S-substituted N dangling bond (two Si neighbours) near the Si2N2O/Si(001) interface, at a depth of 3.2 Å in amorphous Si2N2O from interface 2 by HSE (remark: one site in one model; not checked against measurements) → passivation reaction energy (negative if exothermic) exchanging atoms with orthorhombic S8 and N2 molecules (Fermi level at mid-gap of Si) -1.02 eV
Si2Ga-coordinated S replacing an N dangling-bond atom near the Si3N4/GaN interface on the polar faces of GaN, a-Si3N4/GaN(0001) Ga-face, interface 1, 1.3 Å into the a-Si3N4 by HSE (remark: one site in one model; not checked against measurements) → passivation reaction energy (negative if exothermic) exchanging atoms with orthorhombic S8 and N2 molecules (Fermi level at mid-gap of GaN) -0.70 eV